DFT results

rSCAN gives Cs3KRb2S6 (space group Imm2) (remark: doubtful: it includes the strain energy of another functional's geometry) an excess enthalpy over a mechanical mixture of Imm2 CsRbS2 and Imm2 CsKS2 of -0.163 meV atom⁻¹.